First-principles data

With r2SCAN, we obtain for IrSb<sub>2</sub> (Pa-3) an average volume per atom of 22.3 Å^3/atom. Calculations on CuSbTe<sub>2</sub> (Pnma) with r2SCAN+rVV10 yield an average volume per atom of 28.7 Å^3/atom.